V_O near the a-SiO₂/a-InGaZnO₄ interface (0.8 Å into the amorphous InGaZnO4 from interface 1) was studied in HISS (remark: one site in one model; one charge is only metastable; the glass itself may hold the carrier; includes a wider rearrangement of the stack; an unsure charge correction; a lower structure may be missing; the same calculation in HSE06 missed its lab check), where its +2/0 CTL referenced to the VBM of amorphous InGaZnO₄ equals 3.92 eV.